compound, space group, theory, atomic volume [Å3/atom]
Sr2Lu6O11, "Cmcm, no. 63", HSE, 13.9